[rSCAN] PbGeSi14 (space group P-42m), In substituting for Si (site 5 of 5), 1 in 28 (remark: doubtful: it includes the strain energy of another functional's geometry): substitution energy = 0.69 eV
[PBEsol] GaLiCs2H4F2 (space group C2/m, #12): ε(0) = 9.1